First-principles data

| compound | symmetry | case | theory | remark | result |
|---|---|---|---|---|---|
| TiN(111), with a full layer of NH in the places of the next N | - | surface N atom (bonded to H, and to C of the adsorbate; accepting 2 H bonds from N; 2.0 Å above the adsorbate-free surface's top heavy atom) beside reacted CO2 (turned into CHNO2 (with NH from the slab, on Ti)), coverage 1.08 per nm² | r2SCAN+rVV10 | an idealized termination; other products may be lower | bond distance R(N–H) 1.02 Å; N–C(ads) bond length 1.30 Å; smallest hydrogen–acceptor separation in hydrogen bonds donated to this atom by nitrogen 1.92 Å |
| metal-insulator-metal stack (amorphous Ta₂O₅, TiN(001) electrodes, O excess of 5.2 atoms/nm²) | - | O vacancy (1.9 Å into the amorphous Ta2O5 from the electrode's outer plane; nearest its centre are O at 1.8 Å, Ti at 2.2 Å and Ta at 2.4 Å) in a stack | PBEsol on r2SCAN geometries | atoms' shifts narrowly missed their lab check; one small model of the interface; a lower structure may be missing | change in O 1s binding energy on introducing the defect (initial-state model, single atom, higher in value of 2 kinds of site 3.0 Å from the defect centre) 0.20 eV; defect-induced initial-state O 1s core-level shift for one atom 3.1 Å from the defect center 0.03 eV; defect-induced initial-state N 1s core-level shift for one atom 3.1 Å from the defect center 0.17 eV; defect-induced initial-state Ti 2p core-level shift for one atom 3.2 Å from the defect center 0.00 eV; defect-induced initial-state Ti 2p core-level shift for one atom 3.3 Å from the defect center 0.03 eV; defect-induced initial-state O 1s core-level shift for one atom 3.3 Å from the defect center 0.02 eV |
| Nb₄N₃ | I4/mmm, #139 | palladium diffusing by the vacancy mechanism, substituting for Nb, as a complex with a vacant Nb site | optB86b-vdW on r2SCAN geometries | not checked against measurements; activation energies built on it missed their lab check | Em in the (001) plane 3.43 eV; upper bound on the 3D migration barrier 3.95 eV; highest saddle-point energy for solute jumps, relative to the most stable solute–vacancy pair 1.69 eV |
| ZrN | Fm3̄m, #225 | migration of the helium interstitial | RPBE + harmonic transition-state theory on rescaled r2SCAN geometries and vibrations | not checked against measurements; most of the impurity would be trapped at vacancies, so a measured diffusivity would be lower | common logarithm of the diffusion constant in m² s⁻¹ at 100 °C -18.9; common logarithm of the diffusion constant in m² s⁻¹ at 400 °C -13.2; common logarithm of the diffusion constant in m² s⁻¹ at 800 °C -10.6; activation energy for diffusion from the Arrhenius slope at 400 °C 0.94 eV; base-10 logarithm of the Arrhenius prefactor for diffusion in m²/s at 400 °C -6.2 |
| Sc(Me-amd)3 adsorbed on Sc/Si-terminated ScSi(010) (axes c < a < b) | - | Me-amd: N,N'-dimethylacetamidinate | rev-vdW-DF2 | - | longest carbon-carbon bond length in the adsorbate 1.51 Å |
| an O vacancy with added F near the interface of amorphous ZrO2 on amorphous Al2O3 | - | 0.9 Å into the amorphous Al2O3 from interface 1 | HSE06 | one site in one model; includes a wider rearrangement of the stack; not checked against measurements | binding energy Eb referenced to an isolated F atom, positive for a bound state, with the defect charge unchanged at +1 7.00 eV; binding energy Eb referenced to an isolated F atom, positive for a bound state, with the defect charge unchanged at 0 5.96 eV; detachment energy of fluorine as a free atom when the Fermi level lies at the conduction band edge of amorphous ZrO₂ 5.96 eV |
| Sc/F co-substituted polar orthorhombic Hf₀.₅Zr₀.₅O₂, Sc at 3.12% of the cation sublattice and F at 1.56% of the anion sublattice | - | σ = 0, Zr₁₆Hf₁₅ScO₆₃F SQS (one configuration), homogeneous P reversal through P4_2/nmc | LDA | not checked against measurements | polarisation switching barrier 57.8 meV per formula unit; energy of the polarization-reversed state with respect to the starting state, for a fixed dopant arrangement 4.5 meV per formula unit; switched charge density along c divided by two (Ps) 55.2 μC/cm² |
| unmodified rhenium (0001) | - | ordered monolayer of the phosphonic acid C12H27O3P (R-PO(OH)2 → RPO3H* + ½ H2, R = dodecyl), 2-molecule cell, 4.36 molecules/nm² | rev-vdW-DF2 | - | count of tail torsion angles in the gauche state 0 per cell; average number of bonds to the surface 3 per molecule; mean d(O_mol–Re_surf) 2.29 Å |
| the gas-phase dissociative electron attachment e⁻ + Hf(allyl)(NMe2)3 → Hf(allyl)(NMe2)2⁻ + NMe2 | - | - | ωB97M-V//ωB97X-D3(BJ) | not checked against measurements | Eth (thermochemical, 0 K) 3.13 eV |
| amorphous In-Ga-Zn-O (In:Ga:Zn = 5:1:6) | - | O atom (bonded to 2 In and 1 Zn; 3.00 Å from the defect) at interstitial H (charge -1; as a hydroxyl; nearest metals Zn at 2.6 Å, In at 2.7 Å, Ga at 2.8 Å, Zn at 2.8 Å and In at 2.8 Å) | LAK on r2SCAN geometries | such values missed their lab check; a learned potential made the glass; it may ionize in a larger cell; metals trap two of the electrons, and in HSE06 such forms are almost never as stable as charge +1 | ¹⁷O QCC (C_Q) 2.86 MHz |
| (N₂)_i in amorphous In–Ga–Zn–O (In:Ga:Zn = 2:3:1) | - | averaged over sites bordering voids | HSE06 (relaxed in HSE06) + transition-state theory with r2SCAN prefactors | a learned potential made the glass; not checked against measurements; a lower hop is often missed; one hop doesn't show how mobile it is | log10 of the lowest-barrier hop rate per second for N₂ migration, charge 0, at 100 °C -16.2; log10 of the lowest-barrier hop rate per second for N₂ migration, charge 0, at 250 °C -7.9; log10 of the lowest-barrier hop rate per second for N₂ migration, charge 0, at 400 °C -3.4 |
| Cl⁻-induced Ti–N scission under aqueous conditions in the Ti(OH)₃-NHTi(OH)₃ cluster model of an oxidized titanium nitride surface | - | 3 additional explicit water molecules, 1 M etchant, pathway in which the metal first binds the incoming group | ωB97M-V/C-PCM//B3LYP-D4 | this method missed its lab check; the metal has fewer neighbors than in many solids, so may react far more easily than its film; the metal may hold too few waters; ωB97M-V's barriers on metals are below measured ones; forms with a further bridge, which can be much lower, were left out | Gibbs free energy barrier at 25 °C (largest rise from the reactants or any preceding minimum) 30.7 kJ mol⁻¹; lg(k/s⁻¹) per bond from Eyring theory at 25 °C and c(etchant) = 1 mol/L 7.4 |
| transition state 2 in the aqueous-phase scission of the Zr-O bond of Zr(OH)₃-OZr(OH)₃, a cluster model of ZrO₂, by intact-O-O H₂O₂ | - | 3 further explicit waters, etchant at 1 mol/L, a path on which the metal first binds the new group; at this point: H transfer | B3LYP-D4/C-PCM | - | Zr–O distance to the leaving group 2.148 Å; imag. freq. (abs. value) 283 cm⁻¹ |
| monoclinic HfO₂ | P2₁/c, #14 | substitutional niobium impurity at the hafnium site complexed with a substitutional silicon impurity at the hafnium site (NbHf–SiHf), M_tot = 1 μ_B at q = -2, M_tot = 2 μ_B at q = -3 | HSE06 + one-dimensional multiphonon theory | may be a broken-symmetry spin state; the pair isn't bound at some charges; the carrier changes its orbital on the way; such values missed their lab check badly, and real capture can be far faster | direct multiphonon electron capture cross-section at 300 K, charge state -2 4.7e-19 cm²; direct multiphonon electron capture cross-section at 150 K, charge state -2 2.1e-20 cm²; direct multiphonon electron capture cross-section at 450 K, charge state -2 2.3e-18 cm²; direct multiphonon rate coefficient for electron capture at T = 300 K into the defect with initial charge q = -2 4.4e-12 cm³/s; activation energy of the electron capture cross-section near 300 K, charge state -2 0.11 eV |
| corundum (Al₂O₃) | - | substitutional niobium impurity at the aluminum site (NbAl), charge +1, spin 1/2, about C1 symmetry, nucleus: Nb with 6 O at 1.90 to 2.09 Å, part of the defect and with the most spin | DD-PBE0 on HSE06 geometries | transition-metal guests' couplings missed their lab check; the orbital term is left out, and may be large | axial part (A∥ − A_iso)/2 of the niobium-93 hyperfine tensor -114 MHz |
| formation of CH₃N(CH₂)NH₂* and H* from (CH₃)₂NNH₂* on the Rh(111) slab with Cp preadsorbed at a surface density of 1.9 nm⁻² | - | 1.57 nm² surface supercell | RPBE//rev-vdW-DF2 | any barrier to entering the layer is left out | transition-state energy referenced to the vapour-phase reactant 1.07 eV |